Computed values

- thallium indium sulfide-II, neutral V(S), 28-atom cell: PBEsol average nearest-neighbor outward relaxation at the defect site -0.038 Å, max. displacement of host atoms 0.153 Å
- tungsten hemicarbide [Pbcn, orthorhombic], neutral V(C), 24-atom cell: PBE average nearest-neighbor outward relaxation at the defect site -0.056 Å, max. displacement of host atoms 0.063 Å
- ordered Na0.5Li0.5AuGe [Imm2, orthorhombic], neutral V(Au), 24-atom cell: PBEsol average nearest-neighbor outward relaxation at the defect site 0.037 Å, max. displacement of host atoms 0.165 Å
- Li2AuAgCd4 [R3m, rhombohedral], neutral V(Cd) (next to 1 Ag, 1 Au and 6 Li), 32-atom cell: PBE average nearest-neighbor outward relaxation at the defect site -0.192 Å, max. displacement of host atoms 0.278 Å
- LaIn3 [Pm-3m, cubic], neutral La(In), 32-atom cell: r2SCAN average nearest-neighbor outward relaxation at the defect site 0.062 Å, max. displacement of host atoms 0.109 Å
- C15 ZrNi2, neutral V(Zr), 24-atom cell: PBE average nearest-neighbor outward relaxation at the defect site -0.070 Å, max. displacement of host atoms 0.549 Å
- TiNbCuAl5 [P4/mmm, tetragonal], neutral Al(Ti), 32-atom cell: r2SCAN average nearest-neighbor outward relaxation at the defect site 0.019 Å, max. displacement of host atoms 0.062 Å
- TiTaCo6 [P4/mmm, tetragonal], neutral V(Co) (next to 8 Co and 4 Ti), 32-atom cell: LDA average nearest-neighbor outward relaxation at the defect site -0.015 Å, max. displacement of host atoms 0.060 Å
- FeSi-type PtAl, neutral V(Al), 32-atom cell: PBE average nearest-neighbor outward relaxation at the defect site 0.009 Å, max. displacement of host atoms 0.071 Å
- cristobalite-type BAsO4 [I-4], neutral As-on-B antisite, 30-atom cell: r2SCAN average nearest-neighbor outward relaxation at the defect site 0.293 Å, max. displacement of host atoms 0.788 Å
- TaNbP2 [Imm2], neutral Ta vacancy, 36-atom cell: PBEsol average nearest-neighbor outward relaxation at the defect site -0.049 Å, max. displacement of host atoms 0.082 Å
- ordered CdTe0.75Se0.25 [P-43m, cubic], neutral V(Cd), 32-atom cell: PBEsol average nearest-neighbor outward relaxation at the defect site -0.281 Å, max. displacement of host atoms 0.333 Å
- Mg2ZnO3 [P-3m1, trigonal], neutral V(Zn), 48-atom cell: LDA average nearest-neighbor outward relaxation at the defect site 0.090 Å, max. displacement of host atoms 0.116 Å
- sodium ferrate(VI) [Cmcm, orthorhombic], neutral V(Na) (6-fold site), 28-atom cell: PBE average nearest-neighbor outward relaxation at the defect site 0.091 Å, max. displacement of host atoms 0.558 Å
- ordered Sc0.5In0.5N [Pmn2_1, orthorhombic], neutral V(Sc), 32-atom cell: r2SCAN average nearest-neighbor outward relaxation at the defect site 0.284 Å, max. displacement of host atoms 0.327 Å
- BiSb3Te6 [Cm, monoclinic], neutral V(Te) (site 2 of 6), 30-atom cell: PBE+D3(BJ) average nearest-neighbor outward relaxation at the defect site -0.149 Å, max. displacement of host atoms 0.159 Å
- Ge2SiC [P-4m2, tetragonal], neutral V(Ge), 32-atom cell: r2SCAN average nearest-neighbor outward relaxation at the defect site -0.092 Å, max. displacement of host atoms 0.546 Å
- SeS [P2], neutral Se vacancy (next to 2 S), 24-atom cell: PBE+D3(BJ) average nearest-neighbor outward relaxation at the defect site -0.032 Å, max. displacement of host atoms 0.217 Å
- GaTa4Se8 [F-43m, cubic], neutral Ga(Se) (3-fold site), 26-atom cell: PBEsol average nearest-neighbor outward relaxation at the defect site -0.183 Å, max. displacement of host atoms 0.226 Å
- rhombohedral Al4C3 [R-3m], neutral Al-on-C antisite (6-fold site), under -1.5% of biaxial strain in the (0001) plane, 28-atom cell: PBEsol average nearest-neighbor outward relaxation at the defect site 0.229 Å, max. displacement of host atoms 0.300 Å
- ordered Al0.75In0.25N [P-43m, cubic], neutral V(N), 32-atom cell: PBEsol average nearest-neighbor outward relaxation at the defect site 0.001 Å, max. displacement of host atoms 0.401 Å
- GaAlNP [R3m, rhombohedral], neutral P(Al), 28-atom cell: PBE (remark: doubtful: the result may have an error that comes from the set-up or the analysis) average nearest-neighbor outward relaxation at the defect site -0.206 Å
- ordered Ga0.5Al0.5As [P1, triclinic], neutral V(Ga) (site 2 of 2), 36-atom cell: PBE average nearest-neighbor outward relaxation at the defect site -0.242 Å, max. displacement of host atoms 0.273 Å
- NaMgBO3 [C2/c, monoclinic], neutral V(Na), 36-atom cell: r2SCAN average nearest-neighbor outward relaxation at the defect site 0.061 Å, max. displacement of host atoms 0.103 Å
- lanthanum sesquioxide [P-3m1, trigonal], neutral V(O) (4-fold site), under -1% of biaxial strain in the (0001) plane, 30-atom cell: PBEsol average nearest-neighbor outward relaxation at the defect site 0.067 Å, max. displacement of host atoms 0.139 Å
- YMo4N5 [P4/mmm, tetragonal], neutral V(Mo), 30-atom cell: PBEsol average nearest-neighbor outward relaxation at the defect site 0.092 Å, max. displacement of host atoms 0.260 Å
- NaLiTa2O6 [R3], neutral Li-on-Na antisite, 40-atom cell: PBEsol average nearest-neighbor outward relaxation at the defect site -0.075 Å, max. displacement of host atoms 0.133 Å
- ordered Sn0.75Ge0.25O2 [P2/m, monoclinic], neutral V(O) (site 2 of 4), 24-atom cell: PBE average nearest-neighbor outward relaxation at the defect site -0.020 Å, max. displacement of host atoms 0.266 Å
- ordered Ga0.75Al0.25As [P3m1, trigonal], neutral V(Ga) (site 2 of 3), 32-atom cell: PBE average nearest-neighbor outward relaxation at the defect site -0.177 Å, max. displacement of host atoms 0.190 Å
- PbCdSeTe [R3m, rhombohedral], neutral Se(Te), under +3% of biaxial strain in the (0001) plane (on the ordered crystal's own axes), 28-atom cell: PBEsol average nearest-neighbor outward relaxation at the defect site -0.130 Å, max. displacement of host atoms 0.188 Å
- Si2CGe [P3m1, trigonal], neutral Ge(Si) (site 5 of 6), 36-atom cell: PBE average nearest-neighbor outward relaxation at the defect site 0.368 Å, max. displacement of host atoms 0.371 Å
- BaAgBi [P6_3/mmc, hexagonal], neutral V(Ag), 24-atom cell: r2SCAN average nearest-neighbor outward relaxation at the defect site -0.054 Å, max. displacement of host atoms 0.054 Å